{"formula": "monoclinic AuAgICl", "sg": "Cc, no. 9", "xc": "HSEsol, of the electrons alone, at long wavelengths", "birefringence δ": 0.286, "real part of the refractive index": 2.021}
{"formula": "GeSiB2As4O13", "sg": "P1", "xc": "HSE06, of the electrons alone, at long wavelengths", "birefringence δ": 0.152, "real part of the refractive index": 1.552}
{"formula": "Cu2GaAlO4", "sg": "P-3m1", "xc": "r2SCAN, of the electrons alone, at long wavelengths", "birefringence δ": 0.331, "real part of the refractive index": 2.314}
{"formula": "tetragonal SiO₂", "sg": "P4̄2₁m, no. 113", "measured": "SiO2 (amorphous): refractive index 1.45 (infrared); SiO2 (phase not stated): size of the birefringence 0.009", "xc": "r2SCAN, of the electrons alone, at long wavelengths", "birefringence δ": 0.016, "real part of the refractive index": 1.353}
{"formula": "monoclinic Al₃MgGeN₅", "sg": "P2₁, no. 4", "xc": "r2SCAN, of the electrons alone, at long wavelengths", "birefringence δ": 0.045, "real part of the refractive index": 2.091}
{"formula": "rhombohedral ScY₃O₆", "sg": "R3̄, no. 148", "xc": "r2SCAN0, of the electrons alone, at long wavelengths", "birefringence δ": 0.018, "real part of the refractive index": 1.869}
{"formula": "MgZnTi2O6", "sg": "R3", "xc": "HSE06, of the electrons alone, at long wavelengths", "birefringence δ": 0.212, "real part of the refractive index": 2.107}
{"formula": "monoclinic Cu₄B₄TeSe₇", "sg": "P2, no. 3", "xc": "HSE06, of the electrons alone, at long wavelengths", "birefringence δ": 0.038, "real part of the refractive index": 2.823}
{"formula": "orthorhombic CaGe₂O₅", "xc": "r2SCANh, of the electrons alone, at long wavelengths", "birefringence δ": 0.090, "real part of the refractive index": 1.870}
{"formula": "monoclinic Ti₃ZrO₈", "sg": "P2/c, no. 13", "xc": "HSE06, of the electrons alone, at long wavelengths", "birefringence δ": 0.061, "real part of the refractive index": 2.201}
{"formula": "hexagonal MgTe", "sg": "P6₄22, no. 181", "xc": "r2SCAN, of the electrons alone, at long wavelengths", "birefringence δ": 0.092, "real part of the refractive index": 2.515}
{"formula": "monoclinic Ti₂PoO₆", "sg": "C2, no. 5", "xc": "r2SCANh, of the electrons alone, at long wavelengths", "birefringence δ": 0.058, "real part of the refractive index": 2.392}